Within r2SCAN meta-GGA, O located at the Σ7 (321)[-111] symmetrical tilt grain boundary in body-centred cubic W (one segregated atom for every 0.94 nm² of boundary) (remark: this method missed its lab check) is found to have an impurity segregation energy at the preferred site with respect to an interstitial position in bulk W (negative = exothermic) of -3.05 eV.